Computed values

an isolated neutral Br–Ir atom pair (lowest electronic state found, head-on collision, by centre-of-mass energy) was studied in scalar-relativistic PBE0 (remark: not checked against measurements), where its distance of closest approach (at 300 eV) equals 0.930 Å, its distance of closest approach (at 1000 eV) equals 0.688 Å and its distance of closest approach (at 3000 eV) equals 0.508 Å. Within scalar-relativistic MP2, an isolated neutral Ga–Ta atom pair (lowest electronic state found, head-on collision, by centre-of-mass energy) (remark: not checked against measurements; lacks spin-orbit coupling, which matters here) is found to have a distance of closest approach (at 30 eV) of 1.381 Å and a distance of closest approach (at 100 eV) of 1.110 Å. Within scalar-relativistic ωB97M-V, an isolated neutral Ru–Te atom pair (lowest electronic state found, head-on collision, by centre-of-mass energy) (remark: not checked against measurements) is found to have a distance of closest approach (at 1 eV) of 1.936 Å, a distance of closest approach (at 3 eV) of 1.860 Å, a distance of closest approach (at 10 eV) of 1.699 Å, a distance of closest approach (at 30 eV) of 1.491 Å, a distance of closest approach (at 100 eV) of 1.224 Å and a distance of closest approach (at 300 eV) of 0.968 Å. an isolated neutral Al–Xe atom pair (lowest electronic state found, head-on collision, by centre-of-mass energy) was studied in scalar-relativistic LDA (remark: not checked against measurements), where its distance of closest approach (at 1000 eV) equals 0.551 Å and its distance of closest approach (at 3000 eV) equals 0.3691 Å.